First-principles data

DFT-r2SCAN run on Cr1 S6 Y3 (Pnnm) finished: average on-site force constant of Y = 131 N/m, average on-site force constant of Cr = 170 N/m, average on-site force constant of S = 122 N/m